{"formula": "Cd2Zn3SSe4", "sg": "No. 5", "xc": "r2SCAN", "hole effective mass mh* harmonically averaged over directions [m_0]": 0.286}
{"formula": "InGeTe3", "sg": "No. 162", "case": "ultrathin sheet, 1 layer", "xc": "HSE12", "remark": "doubtful", "hole effective mass mh* harmonically averaged over directions [m_0]": 0.275}
{"formula": "BiAs7Se12", "sg": "No. 6", "xc": "LDA", "remark": "doubtful", "hole effective mass mh* harmonically averaged over directions [m_0]": 1.680}
{"formula": "CsCuSe", "sg": "Cmcm", "xc": "PBEsol", "remark": "doubtful", "hole effective mass mh* harmonically averaged over directions [m_0]": 0.493}